First-principles data

compound  space group  method  shear modulus [GPa]  elastic modulus [GPa]
orthorhombic HfMnN₂  Pna2₁  DFT (r2SCAN)  43  117
tetragonal F₃K₃O₄Tc₂  I4/mmm  DFT (r2SCAN)  47  122
monoclinic Ir₃O₈Ti  P2  DFT (r2SCAN)  93.7  251
hexagonal BiNaZn  P6₃mc  r²SCAN+rVV10  27  66